Computed values

PdSb₂ (palladium diantimonide) [Pnnm] was studied in DFT-r2SCAN, where its DOS within ~0.2 eV of E_F equals 0.361 states/eV per atom. Zn₆S₂TeSe₃ [P1] (+1.5% uniaxial strain along [001], other dimensions held) was studied in DFT (LDA), where its calculated E_g equals 1.26 eV. Within r2SCAN+D3(BJ)+SOC, TaNb2S6H3 [Cm] is found to have a cell volume per atom of 15.0 A^3/atom. CsRbK2OI2 [I4mm] was studied in DFT-PBEsol, where its static dielectric constant κ equals 7.0. Measurements on CdSe (P63mc) at ambient pressure find a = 6.05 Å and a density of 5.74 g/cm³ (300 K). Within DFT-r2SCAN, wurtzite cadmium selenide [P6₃mc] (at 0.5 GPa) is found to have a unit-cell parameter a of 4.329 Å, a c lattice constant of 7.063 Å, a mass per unit volume of 5.544 g/cm^3, a mean distance to the closest neighbouring atom of 2.649 Å, a minimum first-shell coordination distance d_min of Se of 2.649 Å and a maximum first-shell Se–neighbour separation r_max of 2.654 Å. Within SevenNet-0 (machine-learned potential), FeYOSe₂ [C2/m] is found to have a polycrystalline shear modulus in the Voigt-Reuss-Hill approximation of 31.49 GPa, a Hill Young's modulus E_H of 84.66 GPa, a frequency of the highest optical mode at Γ in the computed cell of 490.6 1/cm, a Hill-averaged Poisson ratio of 0.344, a polycrystalline longitudinal sound velocity of 4.684 km/s and an aggregate shear-wave velocity V_S of 2.284 km/s. Within DFT-HSE06, NbZrTa2Si2 [I4mm] is found to have a lowest optical-branch frequency at the BZ center (negative for an imaginary mode) of 126.1 1/cm. Within DFT-PBEsol, PtAgRuTi [Pmmm] is found to have a DOS within ~0.2 eV of E_F of 0.883 states/eV per atom, an average Fermi velocity of 2.824 10⁵ m/s, a polycrystalline shear modulus in the Voigt-Reuss-Hill approximation of 102.7 GPa, a Hill Young's modulus E_H of 267.1 GPa, a directionally averaged bare plasma frequency of 4.100 eV and a ρ × λ (directional average) of 10.06 10⁻¹⁶ Ω m².